LaInO (P4/nmm) by r²SCAN+rVV10 => density of states N(E) averaged over approximately EF ± 0.4 eV 0.418 states/eV per atom
MgZn7SeTe7 (Pmm2) by r²SCAN => electron effective mass m* 0.13 m₀